Simulation summary

At the PBEsol level, Li$_{3}$Al$_{2}$GaO$_{6}$ [C2/m, monoclinic] shows a longitudinal sound velocity v$_{l}$ (polycrystalline) of 8.275 km s⁻¹, a transverse elastic wave velocity in the polycrystal of 4.941 km s⁻¹ and a Θ$_{D}$ (elastic) of 803.4 K.

According to PBEsol, Mg$_{4}$Zn$_{2}$S$_{3}$Te$_{3}$ [Cm, monoclinic] has a longitudinal sound velocity v$_{l}$ (polycrystalline) of 4.338 km s⁻¹, a transverse elastic wave velocity in the polycrystal of 2.121 km s⁻¹ and a Θ$_{D}$ (elastic) of 239.1 K.

According to LDA, GaP (gallium monophosphide) has a longitudinal sound velocity v$_{l}$ (polycrystalline) of 6.176 km s⁻¹, a transverse elastic wave velocity in the polycrystal of 3.605 km s⁻¹ and a Θ$_{D}$ (elastic) of 439.5 K. Experimentally, it has a longitudinal speed of sound of 6.32 km/s (298 K), a transverse speed of sound of 3.75 km/s and a Debye temperature of 450 K (zincblende, 0 K).

According to CHGNet 0.3.0 (machine-learned potential), rock-salt hafnium(IV) carbide has a longitudinal sound velocity v$_{l}$ (polycrystalline) of 5.327 km s⁻¹, a transverse elastic wave velocity in the polycrystal of 2.667 km s⁻¹ and a Θ$_{D}$ (elastic) of 383.1 K. Experimentally, it has a Debye temperature of 549 K (calorimetric, per gram-atom of alloy, low-temperature heat capacity).

At the r2SCAN level, NaCl-type stannous sulfide shows a longitudinal sound velocity v$_{l}$ (polycrystalline) of 4.489 km s⁻¹, a transverse elastic wave velocity in the polycrystal of 2.518 km s⁻¹ and a Θ$_{D}$ (elastic) of 287.4 K. When SnS (Pnma) is measured, the longitudinal speed of sound is 3715 m/s, or 3.715 km/s (ultrasonic pulse echo) and the transverse speed of sound is 1701 m/s (ultrasonic pulse echo). When SnS (orthorhombic, Pnma) is measured, the Debye temperature is 270 K (80 K).

At the MACE-MPA-0 (machine-learned potential) level, In2Al3As2P3 [Cm] shows a longitudinal sound velocity v$_{l}$ (polycrystalline) of 5.656 km s⁻¹, a transverse elastic wave velocity in the polycrystal of 2.985 km s⁻¹ and a Θ$_{D}$ (elastic) of 345.2 K.

At the PET-MAD-S 1.6 (machine-learned potential) level, AlIn$_{5}$P$_{2}$As$_{3}$Sb [P1, triclinic] shows a longitudinal sound velocity v$_{l}$ (polycrystalline) of 4.337 km s⁻¹, a transverse elastic wave velocity in the polycrystal of 2.344 km s⁻¹ and a Θ$_{D}$ (elastic) of 258.1 K.

According to PBEsol, YHf$_{2}$B$_{6}$ [R$\bar{3}$m, rhombohedral] has a longitudinal sound velocity v$_{l}$ (polycrystalline) of 7.630 km s⁻¹, a transverse elastic wave velocity in the polycrystal of 4.970 km s⁻¹ and a Θ$_{D}$ (elastic) of 744.2 K.

According to MACE-MPA-0 (machine-learned potential), Ga4AlSb2As3 [Cm] has a longitudinal sound velocity v$_{l}$ (polycrystalline) of 4.323 km s⁻¹, a transverse elastic wave velocity in the polycrystal of 2.395 km s⁻¹ and a Θ$_{D}$ (elastic) of 268.5 K.

At the PET-MAD-S 1.6 (machine-learned potential) level, ordered Sn$_{0.375}$Si$_{0.5}$Ge$_{0.125}$ [Cm, monoclinic] shows a longitudinal sound velocity v$_{l}$ (polycrystalline) of 4.845 km s⁻¹, a transverse elastic wave velocity in the polycrystal of 2.713 km s⁻¹ and a Θ$_{D}$ (elastic) of 304.6 K.

At the PBE level, Sn2PbMg3Se6 [C2/m] shows a longitudinal sound velocity v$_{l}$ (polycrystalline) of 4.081 km s⁻¹, a transverse elastic wave velocity in the polycrystal of 2.265 km s⁻¹ and a Θ$_{D}$ (elastic) of 257.2 K.

According to PBE+D3(BJ), ordered GaAs$_{0.25}$P$_{0.75}$ [P$\bar{4}$3m, cubic] has a longitudinal sound velocity v$_{l}$ (polycrystalline) of 5.777 km s⁻¹, a transverse elastic wave velocity in the polycrystal of 3.315 km s⁻¹ and a Θ$_{D}$ (elastic) of 395.8 K.